Simulation summary

Formula	System	Theory	Remark	E_ads before reaction (negative = bound) [eV]	ΔE_rxn from the separated reactants to the product [eV]
otherwise hydrogen-covered silicon (001)-(2×1) surface	reaction SiH3Cl(g) → SiH2Cl* + H* (dissociative adsorption) at neighbouring atoms of two dimers in one row (bare Si and bare Si), slab model with a 2.36 nm² lateral cell	rev-vdW-DF2//r2SCAN+rVV10	not checked against measurements	-0.41	-2.51